Calculated properties

Crystal	System	Functional	Remark	Result
Pca2₁ Hf0.5Zr0.5O2 with 6.25% Ga on cation sites, compensated by vacancies on 1.56% of O sites	(001) film, -1% biaxial strain, one Hf15Zr15Ga2O63 SQS	DFT-r2SCAN	not checked against measurements	unit-cell dimension a 5.211 angstrom; cell length b 4.988 angstrom; unit-cell edge c 5.104 angstrom
wurtzite AlN with Be on 16.7% of the cation sites and Ge on 16.7% of the cation sites	stress-free, one quasi-random Al32Be8Ge8N48 cell	DFT-PBEsol	not checked against measurements	unit-cell dimension a 3.073 angstrom; unit-cell edge c 4.943 angstrom
AlN (wurtzite), Ge content 18.8% of cation sites, compensating cation vacancies 6.25% of cation sites	σ = 0, single SQS configuration, Al36Ge9N48	DFT-HSE06	not checked against measurements	unit-cell dimension a 3.116 angstrom; unit-cell edge c 4.998 angstrom
layered hexagonal (held flat) GaN with Gd on 16.7% of the cation sites	clamped to the wurtzite phase's (0001) plane at +1% biaxial strain, one quasi-random Ga40Gd8N48 cell	DFT (LDA)	not checked against measurements	unit-cell dimension a 3.295 angstrom; unit-cell edge c 5.002 angstrom